DFT results

formula  system  theory  remark  Bader charge of the attacked Si [e]  Bader charge of the leaving O [e]
SiO₂ in the amorphous state  reaction Si-O + NH3 → Si-NH2 + H-O of one molecule with one Si-O bond, single representative site in the absence of the molecule, bond length 1.61 Å, bond angle 158° at O, nearest neighbors 4 O for the attacked Si and 2 Si for the leaving O  r2SCAN+rVV10  a learned potential made the glass  3.27  -1.64